First-principles data

crystal & space group & method & remark & highest phonon wavenumber at q = 0 (without LO–TO splitting) [cm^-1] \\
\hline
BaPbSe2 & P63/mmc & DFT (r2SCAN) & without LO-TO splitting & 170 \\